Simulation summary

At the HSE06 ΔSCF on r²SCAN+rVV10 geometries level, a Mg atom (in HMgO; bonded to O, and to 3 O of the surface) of the adsorbed product of the step O-Mg(C5H5)* + H2O → O-Mg(OH)* + CpH (earlier: MgCp2 binds at O-H and loses Cp as CpH) on amorphous InGaZnO4 with a surface OH density of 6.9 nm⁻² (surface coverage 0.86 nm⁻²) (remark: not checked against measurements; one small patch, and a learned potential made the glass; the surface is metastable, as it has a lower form; the product may have lower forms) shows a core-level Mg 2p3/2 binding-energy shift (relative to Mg bonded to 10 C in gaseous MgCp2) of -0.79 eV.
At the r²SCAN+rVV10//rev-vdW-DF2 level, cyclo[C(CH(CH3)2)CH2CH2C(CH3)CHCH] adsorbate on the (10-11) surface of ruthenium (remark: the same calculation in rev-vdW-DF2 missed its lab check on binding energies; some starts fell apart, so it may be short-lived) shows a harmonic Gibbs free energy of adsorption at 10 Pa and 200 °C of -2.06 eV, a harmonic Gibbs free energy of adsorption at 10 Pa and 300 °C of -1.75 eV and a harmonic Gibbs free energy of adsorption at 10 Pa and 400 °C of -1.44 eV.
According to RPBE, off-center substitutional C at the Si site in trimolybdenum silicide (Mo3Si) in Pm-3n, No. 223 (remark: not checked against measurements) has a formation energy above that of the most favorable C site, at the Mo-rich extreme where the formation energy of a native defect falls to zero of 0.00 eV, a formation energy above that of the most favorable C site, at the Si-rich extreme where the formation energy of a native defect falls to zero of 2.30 eV and a formation energy above that of the most favorable C site, for chemical potentials at the middle of their allowed range of 0.57 eV.
At the HSE06 on r²SCAN geometries level, a Ga atom (bonded to 4 O; 3.79 Å from the defect) at an O vacancy holding one H (charge +1; as H on metal; the missing O was bonded to 1 In and 2 Ga; nearest metals Ga at 1.8 Å, In at 2.2 Å, Ga at 2.3 Å, Ga at 3.4 Å and Ga at 3.7 Å) in amorphous InGaO_x (In/Ga = 1/5) (remark: such values missed their lab check; a learned potential made the glass) shows a ⁷¹Ga C_Q of -22.7 MHz.